DFT results

Calculations on a (10-11) slab of rhombohedral Ni3Hf in R-3m (top layer a half layer of Ni, then 2 Ni and Ni) with DFT (r2SCAN) yield a tensile surface stress averaged over directions of 2.3 N/m.